Simulation summary

- RhAl [Pm-3m], off-center C_Rh: r2SCAN meta-GGA relaxation volume (216-site supercell) 0.9 Å³, distance from the defect atom to the nearest Al atom 2.00 Å, displacement of the C defect atom from the center of its site 1.13 Å, Bader charge of the C defect atom -2.43 e